Calculated properties

r2SCAN meta-GGA gives V3W5Cu2 (space group P4/mmm) a maximum local moment m_max of 0.57 μB, a μ0M of 0.00 T, an unsigned degree of spin polarisation at EF of 0.00 % and a FM stabilisation energy against the most favourable competing order of -6 meV per magnetic atom.

r2SCAN+U predicts that NaGaCr2O4 (space group P3m1) has a V/N of 11 A^3/atom.

r2SCAN meta-GGA gives Mg5Zn2NiTe8 (space group Imm2) a bulk modulus of 41 GPa.

HSE06 hybrid DFT gives BaLaTiS4 (space group P4/nmm) a calculated band-gap energy of 1.4 eV.

r2SCAN+rVV10 predicts that berlinite (AlPO4) (space group P3221) has a bulk modulus of 37 GPa. In the lab, it shows a bulk modulus of 36 GPa (berlinite, single crystal, isothermal, K' assumed 4, diamond anvil cell XRD).

r2SCAN meta-GGA predicts that GeIr2O6 (space group Pnnm) has a crystallographic density Dx of 9.93 g/cm^3, a signed distance to the hull of all other phases (positive above) of 65 meV/atom, a cohesive energy per atom of 5.08 eV per atom and a density of states at the Fermi level of 0.25 per eV per atom.

r2SCAN+rVV10 gives ZrWTe4 (space group C2/m) (no spin) a formation energy per atom of -0.5 eV per atom.

HSE06 hybrid DFT predicts that BaCo2NbN3 (space group P21/c) has a magnetic moment per atom of 0.0 μB per atom.

r2SCAN+rVV10 predicts that InBS3 (space group P21/c) has a calculated band-gap energy of 1.4 eV.

AFQMC on cohesion (against r2SCAN) predicts that B2O3 (space group Pbcn) has an AFQMC correction to E_coh of -0.08 eV per atom.

isotropic Eliashberg theory in r2SCAN predicts that TaRu7 (space group P-6m2) has a r2SCAN superconducting transition temperature from isotropic Eliashberg theory of 6.9 K.

r2SCAN meta-GGA gives FeAl2Ge (space group P42/mnm) a magnetic moment per atom of 0.2 μB per atom.

r2SCAN meta-GGA predicts that Sc2Ge (space group P-62m) (no spin) has a V/N of 21 A^3/atom.

G0W0 from HSE06 with spin-orbit coupling predicts that BaSr3Ag4Bi4 (space group C2/m) (start: HSE06) has a G0W0 class margin of 0.55 eV, an E_inv (G0W0, negative for inverted bands) of -0.66 eV and a lasting inversion energy E_inv at the G_0W_0 level of -0.55 eV.

DFT (PBEsol) predicts that the LaCo4Ru(2 2 1) surface (space group Cmmm) has a work function of 3.8 eV.

r2SCAN meta-GGA gives Mo4N3 (space group Imm2) (no spin) a formation energy per atom of -0.5 eV per atom.